[PBEsol] Ba2Ag3ZnAl4 in P-4m2, neutral Al vacancy (site 2 of 3), 40-atom cell (remark: doubtful: the average over energy may be far from the value at the Fermi level itself, and can even change the other way): DOS within ~0.4 eV of E_F = 0.615 states/eV per atom
[r2SCAN] Cu3SbS4 in Pmn21: DOS within ~0.4 eV of E_F = 0.206 states/eV per atom
[r2SCAN+rVV10] orthorhombic Ca2Au4Zn3Ga in C222: DOS within ~0.4 eV of E_F = 0.399 states/eV per atom
[vdW-DF3-opt2] orthorhombic ZrCuSi in Pnma: DOS within ~0.4 eV of E_F = 0.450 states/eV per atom